At the ωB97M-V/SMD//B3LYP-D4 level, acid hydrolysis of the Zr–N bond by aqueous H₃O⁺ in the Zr(OH)₃-NH₂ cluster model of an oxidized zirconium nitride surface (3 further explicit waters, etchant at 1 mol/L, hydrolysis) (remark: this method missed its lab check; includes the metal's uptake of water; the metal may hold too few waters) shows an electronic energy of the transition state relative to the separated reactants (Zr-N breaks and H transfer) of -147.2 kJ/mol.